Calculated properties

Within DFT-r2SCAN, PtNi3Al6(11-20) surface (space group P3m1, No. 156) (8.1 Å film) is found to have an electronic DOS in a window of about ±0.2 eV centered on the Fermi energy of 0.380 states/eV per atom. MgNi2H3(110) surface (space group Cmce, No. 64) (6.0 Å film) was studied in DFT-r2SCAN, where its electronic DOS in a window of about ±0.2 eV centered on the Fermi energy equals 0.280 states/eV per atom. Within r2SCAN+SOC, Hf4Rh3Zn (space group I4/mmm, No. 139) is found to have an electronic DOS in a window of about ±0.2 eV centered on the Fermi energy of 0.558 states/eV per atom. The (001) surface of BaAg4As2 (space group P42/mnm) (10.7 Å film) was studied in HISS, where its electronic DOS in a window of about ±0.2 eV centered on the Fermi energy equals 0.173 states/eV per atom. Within DFT-r2SCAN, CaNi4Sn2(101) surface (space group I4/mcm, No. 140) (8.1 Å film) is found to have an electronic DOS in a window of about ±0.2 eV centered on the Fermi energy of 0.686 states/eV per atom. Within r2SCAN+SOC, the (110) surface of La5CS4 (space group I4/m) (12.9 Å film) is found to have an electronic DOS in a window of about ±0.2 eV centered on the Fermi energy of 0.431 states/eV per atom. Within AM05, HfTiGe4(010) surface (space group Amm2, No. 38) (3.7 Å film) is found to have an electronic DOS in a window of about ±0.2 eV centered on the Fermi energy of 0.889 states/eV per atom. Ge6SiC (space group R3m, No. 160) was studied in rev-vdW-DF2, where its electronic DOS in a window of about ±0.2 eV centered on the Fermi energy equals 0.064 states/eV per atom. LaC8(10-11) surface (space group P6/mmm, No. 191) (9.5 Å film) was studied in DFT-r2SCAN, where its electronic DOS in a window of about ±0.2 eV centered on the Fermi energy equals 0.238 states/eV per atom. Within DFT-PBEsol, Co4Pt3Ni(010) surface (space group Immm, No. 71) (5.6 Å film) is found to have an electronic DOS in a window of about ±0.2 eV centered on the Fermi energy of 1.442 states/eV per atom, a spin polarization near EF of -66.01 % and a largest on-site spin moment of 1.988 μ_B. Hf3PtCu2Zn3(10-10) surface (space group P-62m, No. 189) (11.8 Å film) was studied in DFT-HSE06, where its electronic DOS in a window of about ±0.2 eV centered on the Fermi energy equals 0.642 states/eV per atom. Ti2MoAl(110) surface (space group P4/mmm, No. 123) (13.7 Å film) was studied in HSEsol+SOC, where its electronic DOS in a window of about ±0.2 eV centered on the Fermi energy equals 0.651 states/eV per atom. Within DFT (LDA), WAl(111) surface (space group Fd-3m, No. 227) (10.8 Å film) is found to have an electronic DOS in a window of about ±0.2 eV centered on the Fermi energy of 0.494 states/eV per atom. Within DFT-PBEsol, YScTe(100) surface (space group P4/nmm, No. 129) (6.3 Å film) is found to have an electronic DOS in a window of about ±0.2 eV centered on the Fermi energy of 1.196 states/eV per atom. Sc4ZrRh5 (space group P4/mmm, No. 123) was studied in DFT-r2SCAN, where its electronic DOS in a window of about ±0.2 eV centered on the Fermi energy equals 0.488 states/eV per atom. Within DFT (LDA), the (10-10) surface of TiCoGe (space group P63mc) (10.3 Å film) is found to have an electronic DOS in a window of about ±0.2 eV centered on the Fermi energy of 1.065 states/eV per atom. The (100) surface of Ni7Al (space group I4/mmm) (3.5 Å film) was studied in PBEsol+SOC, where its electronic DOS in a window of about ±0.2 eV centered on the Fermi energy equals 1.513 states/eV per atom, its largest on-site spin moment equals 0.688 μ_B and its largest orbital moment magnitude on any atom equals 0.069 μ_B. Within r2SCAN+rVV10, Zr5NO2(100) surface (space group C2/c, No. 15) (10.1 Å film) is found to have an electronic DOS in a window of about ±0.2 eV centered on the Fermi energy of 0.828 states/eV per atom. Within HSEsol, YZnSn2 (space group P4/nmm, No. 129) is found to have an electronic DOS in a window of about ±0.2 eV centered on the Fermi energy of 0.339 states/eV per atom. In5Te2SeS2(11-20) surface (space group R-3m, No. 166) (4.1 Å film) was studied in r2SCAN+SOC (remark: doubtful), where its electronic DOS in a window of about ±0.2 eV centered on the Fermi energy equals 0.099 states/eV per atom. Ag2Zn8Ga(100) surface (space group C2/m, No. 12) (13.4 Å film) was studied in DFT-PBEsol, where its electronic DOS in a window of about ±0.2 eV centered on the Fermi energy equals 0.309 states/eV per atom. The (11-20) surface of SrAu2AgZn2 (space group P-3m1) (4.5 Å film) was studied in DFT-PBEsol (remark: doubtful), where its electronic DOS in a window of about ±0.2 eV centered on the Fermi energy equals 0.355 states/eV per atom. Fe2PtNi4(010) surface (space group Cm, No. 8) (5.1 Å film) was studied in DFT-r2SCAN, where its electronic DOS in a window of about ±0.2 eV centered on the Fermi energy equals 0.809 states/eV per atom, its spin polarization near EF equals -60.22 % and its largest on-site spin moment equals 3.392 μ_B. Within DFT-r2SCAN, the (010) surface of Pt5Ni (space group Cmmm) (17.4 Å film) is found to have an electronic DOS in a window of about ±0.2 eV centered on the Fermi energy of 1.294 states/eV per atom, a spin polarization near EF of -26.42 % and a largest on-site spin moment of 1.121 μ_B. TiTaAl(10-10) surface (space group P63/mmc, No. 194) (3.9 Å film) was studied in r2SCAN+rVV10, where its electronic DOS in a window of about ±0.2 eV centered on the Fermi energy equals 1.036 states/eV per atom. A (10-10) surface slab of Mg3Y3Zn2Al (about 13 Å thick (on the ordered crystal's own axes)) was studied in DFT-HSE06, where its electronic DOS in a window of about ±0.2 eV centered on the Fermi energy equals 0.641 states/eV per atom. The (10-11) surface of Au4In2Sb (space group R-3m) (9.3 Å film) was studied in DFT-PBEsol (remark: doubtful: the cells may differ in a second way, such as a distortion that only some of them made, so their differences needn't come from the stated change), where its electronic DOS in a window of about ±0.2 eV centered on the Fermi energy equals 0.394 states/eV per atom. Within r2SCAN+rVV10, BaLa2Se3(10-10) surface (space group P-3m1, No. 164) (3.8 Å film) is found to have an electronic DOS in a window of about ±0.2 eV centered on the Fermi energy of 0.903 states/eV per atom. LaRhPdSbAs(100) surface (space group P4/nmm, No. 129) (13.4 Å film) was studied in r2SCAN+SOC, where its electronic DOS in a window of about ±0.2 eV centered on the Fermi energy equals 0.513 states/eV per atom. Within DFT (LDA), Pt3In (space group P63/mmc, No. 194) is found to have an electronic DOS in a window of about ±0.2 eV centered on the Fermi energy of 0.852 states/eV per atom. CrWN2(11-20) surface (space group R3m, No. 160) (7.1 Å film) was studied in DFT-HSE06 (remark: not the ground state), where its electronic DOS in a window of about ±0.2 eV centered on the Fermi energy equals 0.200 states/eV per atom, its spin polarization near EF equals -30.54 % and its largest on-site spin moment equals 3.326 μ_B. Within DFT-HSE06, HfZrSn (space group P4/nmm, No. 129) is found to have an electronic DOS in a window of about ±0.2 eV centered on the Fermi energy of 0.550 states/eV per atom.